Calculated properties

Rb2CuAuC4 (rubidium copper gold carbide) in P4/mmm; r2SCAN; polycrystalline shear modulus in the Voigt-Reuss-Hill approximation 16.17 GPa; E_VRH 41.93 GPa; c11 27.34 GPa; c12 15.65 GPa; c13 0.75 GPa
Sn2Ge3Se2Te3 in Imm2, -1.5% uniaxial strain along [001]; PET-OMat-S (machine-learned potential); atomic volume 28 Å³ per atom